DFT results

When Mo(NtBu)2(NMe2)2 adsorbed on amorphous SiO2 with 4.1 Si-CH3 per nm² (coverage 0.34 per nm², intact) is calculated with rev-vdW-DF2//r2SCAN+rVV10 (remark: not checked against measurements; one small patch, and a learned potential made the glass), the ΔE_ads (negative means binding) is -0.78 eV.